{"formula": "orthorhombic Nb2O14S3", "sg": "Pna2_1, #33", "xc": "r²SCAN", "conduction-band density-of-states effective mass [m_e]": 15, "effective conduction band density of states (300 K) [cm^-3]": 1.4e+21, "energy separation to the next conduction band [eV]": 0.00, "hole effective mass [m_e]": 32, "m_h* (DOS) [m_e]": 17, "effective density of states for holes at T = 300 K [cm^-3]": 1.8e+21}